DFT results

formula, symmetry, case, theory, unpaired electrons (charge 0)
In₂CdGeAs₄, "I4̄2m, #121", vanadium-on-indium substitution, r2SCAN+rVV10 with HSE06 band edges, 2